Calculated properties

rev-vdW-DF2 predicts that 1T-rhodium ditelluride (space group #164) has a density of states within about 0.2 eV of the Fermi level of 0.553 states/eV per atom, a mean Fermi velocity of 6.273 10⁵ m/s, a Drude plasma energy (mean over directions) of 5.328 eV, a Drude plasma energy (in the basal plane) of 5.785 eV, a Drude plasma energy (along c) of 4.270 eV and a resistivity times mean free path, ρλ (mean over directions) of 12.50 10⁻¹⁶ Ω m².
PBE predicts that tetragonal ordered EuS0.5Te0.5 (space group #123) (remark: doubtful) has a density of states within about 0.2 eV of the Fermi level of 0.646 states/eV per atom and a spin polarisation near the Fermi level of 81.86 %.